Relaxed structures from a DFT study of the reaction PHC(CH3)3* → PH2* + CH2C(CH3)2(g) (β-hydride elimination; the group's β H atom goes to the P atom that bore the alkyl) at the two atoms of one dimer (Ge-PHC(CH3)3 and Ge-H) on otherwise H-covered Ge(001)-2×1

They can include metastable forms and reference structures, such as a clean host or a free molecule. Learned potentials proposed many of the starting structures, and made any amorphous part.

A slab (C4Ge112H57P), relaxed in r2SCAN+rVV10 with the first 64 atoms held:
174
Lattice="16.001 0 0 0 16.001 0 0 0 27.5" pbc="T T F"
H 2 0.829 6
H 6 0.829 6
H 10.001 0.829 6
H 14.001 0.829 6
H 2 3.171 6
H 6 3.171 6
H 10.001 3.171 6
H 14.001 3.171 6
H 2 4.829 6
H 6 4.829 6
H 10.001 4.829 6
H 14.001 4.829 6
H 2 7.171 6
H 6 7.171 6
H 10.001 7.171 6
H 14.001 7.171 6
H 2 8.83 6
H 6 8.83 6
H 10.001 8.83 6
H 14.001 8.83 6
H 2 11.172 6
H 6 11.172 6
H 10.001 11.172 6
H 14.001 11.172 6
H 2 12.83 6
H 6 12.83 6
H 10.001 12.83 6
H 14.001 12.83 6
H 2 15.172 6
H 6 15.172 6
H 10.001 15.172 6
H 14.001 15.172 6
Ge 2 2 7
Ge 6 2 7
Ge 10.001 2 7
Ge 14.001 2 7
Ge 2 6 7
Ge 6 6 7
Ge 10.001 6 7
Ge 14.001 6 7
Ge 2 10.001 7
Ge 6 10.001 7
Ge 10.001 10.001 7
Ge 14.001 10.001 7
Ge 2 14.001 7
Ge 6 14.001 7
Ge 10.001 14.001 7
Ge 14.001 14.001 7
Ge 0 2 8.414
Ge 4 2 8.414
Ge 8.001 2 8.414
Ge 12.001 2 8.414
Ge 0 6 8.414
Ge 4 6 8.414
Ge 8.001 6 8.414
Ge 12.001 6 8.414
Ge 0 10.001 8.414
Ge 4 10.001 8.414
Ge 8.001 10.001 8.414
Ge 12.001 10.001 8.414
Ge 0 14.001 8.414
Ge 4 14.001 8.414
Ge 8.001 14.001 8.414
Ge 12.001 14.001 8.414
Ge 4.033 0 9.823
Ge 7.969 0 9.823
Ge 12.032 0 9.822
Ge 15.971 0 9.823
Ge 4.034 4.001 9.824
Ge 7.966 4.001 9.824
Ge 12.026 4 9.821
Ge 15.971 3.998 9.818
Ge 4.034 8 9.825
Ge 7.968 8.001 9.825
Ge 12.028 8 9.823
Ge 15.97 8.001 9.821
Ge 4.036 12 9.824
Ge 7.967 12.001 9.823
Ge 12.03 12.002 9.819
Ge 15.973 12.003 9.818
Ge 10.001 0.001 11.15
Ge 2 3.997 11.145
Ge 2 8 11.149
Ge 2.002 12.002 11.146
Ge 10 12.003 11.147
Ge 2.002 -0.001 11.15
Ge 9.995 4.004 11.152
Ge 9.998 8.001 11.155
Ge 6.001 -0.001 11.324
Ge 14.001 0 11.318
Ge 6.001 4.004 11.329
Ge 14 3.993 11.307
Ge 6.002 8 11.329
Ge 14 8.001 11.314
Ge 6.002 11.995 11.33
Ge 14.002 12.009 11.307
Ge 2.001 2 12.513
Ge 10.001 2.002 12.512
Ge 1.996 5.996 12.507
Ge 9.99 6.003 12.523
Ge 2 10.003 12.509
Ge 10.001 10.006 12.512
Ge 2.002 13.999 12.513
Ge 10.002 14.001 12.512
Ge 6.001 2.001 12.787
Ge 14.001 1.999 12.778
Ge 6.002 6.004 12.801
Ge 13.998 5.989 12.76
Ge 6.007 9.994 12.801
Ge 14.001 10.013 12.76
Ge 6.003 13.999 12.788
Ge 14.001 14.001 12.779
Ge 0.117 1.999 14.07
Ge 3.881 2 14.076
Ge 8.122 2 14.075
Ge 11.885 1.999 14.07
Ge 0.103 5.989 14.053
Ge 3.871 6 14.075
Ge 8.119 6.008 14.11
Ge 11.893 5.991 14.053
Ge 0.106 10.011 14.053
Ge 3.875 9.996 14.08
Ge 8.133 9.997 14.092
Ge 11.897 10.014 14.054
Ge 0.117 14 14.069
Ge 3.883 13.998 14.076
Ge 8.123 13.998 14.075
Ge 11.885 13.999 14.071
Ge 0.75 -0.001 15.331
Ge 3.245 -0.002 15.334
Ge 8.757 -0.001 15.333
Ge 11.253 -0.001 15.331
Ge 0.744 4.001 15.33
Ge 3.24 4.001 15.336
Ge 8.764 3.994 15.343
Ge 11.259 4.001 15.331
Ge 0.705 7.999 15.3
Ge 3.187 7.996 15.315
Ge 11.294 8.003 15.292
Ge 0.746 11.999 15.33
Ge 3.242 11.998 15.338
Ge 8.763 12.004 15.344
Ge 11.257 12 15.336
Ge 8.798 8.014 15.381
H 6.158 6.825 16.51
H 6.031 9.375 16.606
H 0.178 7.999 16.745
H 11.835 8 16.733
H 3.778 0 16.778
H 8.223 0 16.776
H 11.791 0.001 16.772
H 0.203 4.005 16.77
H 3.774 4.005 16.78
H 8.242 3.973 16.791
H 11.8 4.006 16.771
H 3.64 7.987 16.779
H 0.205 11.993 16.77
H 3.775 11.997 16.782
H 8.23 12.018 16.786
H 11.802 11.997 16.774
H 0.212 15.999 16.773
C 6.205 6.8 17.603
P 8.627 8.305 17.681
C 6.07 9.318 17.699
H 6.778 5.917 17.895
H 5.183 6.679 17.975
H 9.084 6.988 17.975
H 5.041 9.293 18.065
H 6.54 10.232 18.069
C 6.826 8.073 18.169
C 6.815 8.016 19.701
H 7.371 7.151 20.071
H 5.784 7.93 20.056
H 7.251 8.916 20.138

A slab (Ge112H49P), relaxed in r2SCAN+rVV10 with the first 64 atoms held:
162
Lattice="16.001 0 0 0 16.001 0 0 0 27.5" pbc="T T F"
H 2 0.829 6
H 6 0.829 6
H 10.001 0.829 6
H 14.001 0.829 6
H 2 3.171 6
H 6 3.171 6
H 10.001 3.171 6
H 14.001 3.171 6
H 2 4.829 6
H 6 4.829 6
H 10.001 4.829 6
H 14.001 4.829 6
H 2 7.171 6
H 6 7.171 6
H 10.001 7.171 6
H 14.001 7.171 6
H 2 8.83 6
H 6 8.83 6
H 10.001 8.83 6
H 14.001 8.83 6
H 2 11.172 6
H 6 11.172 6
H 10.001 11.172 6
H 14.001 11.172 6
H 2 12.83 6
H 6 12.83 6
H 10.001 12.83 6
H 14.001 12.83 6
H 2 15.172 6
H 6 15.172 6
H 10.001 15.172 6
H 14.001 15.172 6
Ge 2 2 7
Ge 6 2 7
Ge 10.001 2 7
Ge 14.001 2 7
Ge 2 6 7
Ge 6 6 7
Ge 10.001 6 7
Ge 14.001 6 7
Ge 2 10.001 7
Ge 6 10.001 7
Ge 10.001 10.001 7
Ge 14.001 10.001 7
Ge 2 14.001 7
Ge 6 14.001 7
Ge 10.001 14.001 7
Ge 14.001 14.001 7
Ge 0 2 8.414
Ge 4 2 8.414
Ge 8.001 2 8.414
Ge 12.001 2 8.414
Ge 0 6 8.414
Ge 4 6 8.414
Ge 8.001 6 8.414
Ge 12.001 6 8.414
Ge 0 10.001 8.414
Ge 4 10.001 8.414
Ge 8.001 10.001 8.414
Ge 12.001 10.001 8.414
Ge 0 14.001 8.414
Ge 4 14.001 8.414
Ge 8.001 14.001 8.414
Ge 12.001 14.001 8.414
Ge 4.032 0 9.822
Ge 7.969 0 9.822
Ge 12.032 0 9.823
Ge 15.969 0 9.823
Ge 4.03 4 9.822
Ge 7.969 4.001 9.822
Ge 12.032 4 9.822
Ge 15.969 4 9.823
Ge 4.032 8 9.822
Ge 7.969 8.001 9.822
Ge 12.033 8 9.822
Ge 15.969 8.001 9.823
Ge 4.031 12.001 9.822
Ge 7.969 12.001 9.822
Ge 12.033 12.001 9.822
Ge 15.97 12.001 9.822
Ge 2 0 11.149
Ge 10 0 11.149
Ge 1.999 4 11.149
Ge 10.001 4.001 11.148
Ge 2 8.001 11.149
Ge 10.001 8.001 11.148
Ge 2 12 11.149
Ge 10.002 12.003 11.147
Ge 6 0 11.32
Ge 14 0 11.321
Ge 5.999 3.999 11.318
Ge 14 4.001 11.321
Ge 6 8.001 11.319
Ge 14.001 8.001 11.321
Ge 6 12.001 11.319
Ge 14.001 12.001 11.32
Ge 2 2 12.512
Ge 10 2.001 12.512
Ge 1.999 6 12.512
Ge 10.001 6.001 12.511
Ge 2.001 10.001 12.513
Ge 10.005 10.002 12.51
Ge 2 14.001 12.512
Ge 10 14.001 12.512
Ge 5.999 2 12.782
Ge 14 2.001 12.783
Ge 5.997 5.999 12.779
Ge 13.999 6.001 12.784
Ge 6.001 10.001 12.781
Ge 14.001 10.001 12.783
Ge 6.001 14.001 12.782
Ge 14 14 12.783
Ge 0.118 2 14.072
Ge 3.882 1.999 14.071
Ge 8.117 2.001 14.07
Ge 11.881 2 14.072
Ge 0.117 6 14.072
Ge 3.882 5.999 14.071
Ge 8.114 6 14.065
Ge 11.881 6.001 14.074
Ge 0.119 10.001 14.072
Ge 3.884 10.001 14.073
Ge 8.122 10.003 14.065
Ge 11.883 10.003 14.074
Ge 0.118 14.001 14.072
Ge 3.882 14.001 14.072
Ge 8.118 14 14.072
Ge 11.882 14 14.073
Ge 0.752 0 15.332
Ge 3.248 -0.001 15.332
Ge 8.752 0.001 15.332
Ge 11.247 0 15.333
Ge 0.752 4 15.332
Ge 3.248 3.999 15.333
Ge 8.75 4.002 15.331
Ge 11.246 4.001 15.333
Ge 0.752 8 15.332
Ge 3.248 8 15.331
Ge 8.741 8.002 15.34
Ge 11.243 8.002 15.332
Ge 0.753 12.001 15.333
Ge 3.249 12.001 15.334
Ge 8.751 12 15.334
Ge 11.246 12.001 15.336
H 0.216 -0.001 16.774
H 3.784 0 16.774
H 8.215 0.001 16.774
H 11.782 0.001 16.776
H 0.217 4 16.775
H 3.783 4.001 16.775
H 8.214 3.998 16.774
H 11.777 4.002 16.777
H 0.218 8 16.775
H 3.782 7.999 16.775
H 11.77 8.002 16.778
H 0.217 12 16.775
H 3.785 12.002 16.776
H 8.212 12.001 16.774
H 11.783 12.002 16.778
H 6.606 8.009 17.166
P 7.97 8.163 17.54
H 8.128 6.776 17.809
